Ga2Mg2Te5 (space group P-3m1, #164) by HSE06+D3 → formation energy -0.65 eV/atom
CoFe5Ge6(010) slab (space group P2/m, #10) by r²SCAN → surface energy γ 1.14 J m⁻²